Within optB88-vdW on rev-vdW-DF2 geometries, an ordered monolayer of the silanetriol C8H20O3Si (O-H* + R-Si(OH)3 → O-Si(OH)2R* + H2O, R = octyl) on β-Si3N4(0001) with 6.0 OH and 6.0 NH per nm² (4 molecules per nm², 2 per cell) (remark: not checked against measurements; the silanes aren't cross-linked) is found to have a ΔE_rxn per molecule (vs uncoated surface + gas, negative if favourable) of -1.31 eV.
Within BEEF-vdW on rev-vdW-DF2 geometries, an ordered monolayer of the alkyne C10H18 (R-C≡CH → RCC* + ½ H2, R = octyl) on bare Au(111) (4.58 molecules per nm², 1 per cell) (remark: not checked against measurements; without the herringbone reconstruction) is found to have a ΔE_rxn per molecule (vs uncoated surface + gas, negative if favourable) of 0.20 eV and a bare-surface work function Φ_0 of 5.34 eV.
An ordered monolayer of the silanetriol C8H20O3Si (O-H* + R-Si(OH)3 → O-Si(OH)2R* + H2O, R = octyl) on hydroxylated α-Al₂O₃(0001) (15.3 bridging OH/nm²) (3.41 molecules/nm², 2 per cell) was studied in BEEF-vdW on rev-vdW-DF2 geometries (remark: not checked against measurements; the silanes aren't cross-linked), where its ΔE_rxn per molecule (vs uncoated surface + gas, negative if favourable) equals -0.45 eV.
Within rev-vdW-DF2, an ordered monolayer of the thiol C6HF5S (R-SH → RS* + ½ H2, R = pentafluorophenyl) on bare Cu(111) (3.64 molecules per nm², 2 per cell) (remark: not checked against measurements; without the metal adatoms that real thiolates bind) is found to have a ΔE_rxn per molecule (vs uncoated surface + gas, negative if favourable) of -1.27 eV and a SAM formation energy per area vs the unfunctionalized surface and gas-phase precursor (favorable when negative) of -4.6 eV/nm².
Within rev-vdW-DF2, an ordered monolayer of the thiol C12H23F3S (R-SH → RS* + ½ H2, R = 12,12,12-trifluorododecyl) on bare Co(0001) surface (3.81 molecules/nm², 1 per cell) (remark: not checked against measurements) is found to have a ΔE_rxn per molecule (vs uncoated surface + gas, negative if favourable) of -2.62 eV, a SAM formation energy per area vs the unfunctionalized surface and gas-phase precursor (favorable when negative) of -10.0 eV/nm² and a bare-surface work function Φ_0 of 5.22 eV.
An ordered monolayer of the aminosilane C15H35NSi (O-H* + R-SiMe2(NMe2) → O-SiMe2R* + HNMe2, R = undecyl) on silanol-terminated alpha-quartz SiO₂(0001) (9.7 OH nm⁻², all geminal) (2.44 molecules/nm², 2 per cell) was studied in optB88-vdW on rev-vdW-DF2 geometries (remark: not checked against measurements), where its ΔE_rxn per molecule (vs uncoated surface + gas, negative if favourable) equals -1.60 eV.
An ordered monolayer of the carboxylic acid C13H10O2 (R-COOH → RCOO* + ½ H2, R = biphenyl-4-yl) on bare Ru(0001) surface (3.97 molecules/nm², 2 per cell) was studied in optB88-vdW on rev-vdW-DF2 geometries (remark: not checked against measurements), where its ΔE_rxn per molecule (vs uncoated surface + gas, negative if favourable) equals -2.30 eV.
Within rev-vdW-DF2, an ordered monolayer of the amine C4H11N (R-NH2 → RNH2*, R = butyl) on bare W(110) surface (4.04 molecules/nm², 2 per cell) (remark: not checked against measurements) is found to have a ΔE_rxn per molecule (vs uncoated surface + gas, negative if favourable) of -1.40 eV, a SAM formation energy per area vs the unfunctionalized surface and gas-phase precursor (favorable when negative) of -5.6 eV/nm² and a bare-surface work function Φ_0 of 5.07 eV.
Within rev-vdW-DF2, an ordered monolayer of the thiol C11H24S (R-SH → RS* + H*, R = undecyl, H* on a surface anion) on bare Cu₂O(111) surface (3.23 molecules/nm², 1 per cell) (remark: not checked against measurements; a non-stoichiometric surface may be more stable; includes a rearrangement of the surface) is found to have a ΔE_rxn per molecule (vs uncoated surface + gas, negative if favourable) of -2.53 eV and a SAM formation energy per area vs the unfunctionalized surface and gas-phase precursor (favorable when negative) of -8.2 eV/nm².
Within rev-vdW-DF2, an ordered monolayer of the sulfonic acid C18H38O3S (R-SO3H → RSO3* + ½ H2, R = octadecyl) on bare Mo(110) surface (4.77 molecules/nm², 1 per cell) (remark: not checked against measurements) is found to have a ΔE_rxn per molecule (vs uncoated surface + gas, negative if favourable) of -3.97 eV, a SAM formation energy per area vs the unfunctionalized surface and gas-phase precursor (favorable when negative) of -18.9 eV/nm² and a bare-surface work function Φ_0 of 4.82 eV.
Within BEEF-vdW on rev-vdW-DF2 geometries, an ordered monolayer of the phosphonic acid C12H27O3P (R-PO(OH)2 → RPO3H* + ½ H2, R = dodecyl) on bare Ag(111) surface (4.63 molecules/nm², 1 per cell) (remark: not checked against measurements) is found to have a ΔE_rxn per molecule (vs uncoated surface + gas, negative if favourable) of -1.31 eV and a bare-surface work function Φ_0 of 4.65 eV.
An ordered monolayer of the amine C8H19N (R-NH2 → RNH2*, R = octyl) on bare monoclinic HfO2(-111) (4.58 molecules per nm², 2 per cell) was studied in r²SCAN+rVV10 on rev-vdW-DF2 geometries (remark: not checked against measurements), where its ΔE_rxn per molecule (vs uncoated surface + gas, negative if favourable) equals -1.74 eV.
An ordered monolayer of the thiol C8H18S (R-SH → RS* + H*, R = octyl, H* on a surface anion) on bare AlN(10-10) (4.32 molecules per nm², 2 per cell) was studied in rev-vdW-DF2 (remark: not checked against measurements), where its ΔE_rxn per molecule (vs uncoated surface + gas, negative if favourable) equals -3.53 eV and its SAM formation energy per area vs the unfunctionalized surface and gas-phase precursor (favorable when negative) equals -15.3 eV/nm².
Within r²SCAN+rVV10 on rev-vdW-DF2 geometries, an ordered monolayer of the carboxylic acid C5H10O2 (R-COOH → RCOO* + H*, R = butyl, H* on a surface anion) on bare monoclinic WO3(001) (1.84 molecules per nm², 1 per cell) (remark: not checked against measurements; protons moved, so the layer isn't quite the equation's product) is found to have a ΔE_rxn per molecule (vs uncoated surface + gas, negative if favourable) of -1.67 eV.
An ordered monolayer of the phosphonic acid C11H25O3P (R-PO(OH)2 → RPO3H* + ½ H2, R = undecyl) on bare TiN(100) (3.2 molecules per nm², 2 per cell) was studied in rev-vdW-DF2 (remark: not checked against measurements), where its ΔE_rxn per molecule (vs uncoated surface + gas, negative if favourable) equals -3.83 eV, its SAM formation energy per area vs the unfunctionalized surface and gas-phase precursor (favorable when negative) equals -12.3 eV/nm² and its bare-surface work function Φ_0 equals 3.18 eV.
An ordered monolayer of the amine C12H27N (R-NH2 → RNH2*, R = dodecyl) on pristine anatase TiO₂(101) (5.17 molecules/nm², 2 per cell) was studied in BEEF-vdW on rev-vdW-DF2 geometries (remark: not checked against measurements), where its ΔE_rxn per molecule (vs uncoated surface + gas, negative if favourable) equals -1.51 eV.